Calculated properties

Zr3PtSe8, sheet by DFT (PBE) -> ionisation energy 5.41 eV
wurtzite magnesium selenide [P6_3mc, #186], (11-20) face, 4.2-Å-thick slab by HSE06@PBE -> ionisation energy 7.06 eV